- amorphous InGaZnO4, O atom (bonded to 2 Ga and 1 Zn; 2.89 Å from the defect) at an O vacancy holding two H (charge 0; as two H on metals; the missing O was bonded to 1 Ga and 2 Zn; nearest metals Zn at 1.5 Å, Zn at 2.7 Å, Zn at 2.8 Å, Zn at 3.5 Å and Ga at 3.5 Å): LAK on r2SCAN geometries (remark: such values missed their lab check; a learned potential made the glass; the structure isn't a minimum in HSE06; includes a lasting rearrangement of the glass) quadrupole coupling C_Q of ¹⁷O 4.71 MHz